{"compound": "BeF2", "space_group": "P6222", "method": "GGA-PBE", "remark": "doubtful: it includes the strain energy of another functional's geometry", "energy difference ΔE with respect to the P3121 phase [meV atom⁻¹]": 31.32}